crystal, symmetry, functional, bulk modulus B_0 [GPa]
Fe2Al, P-3m1, LDA, 184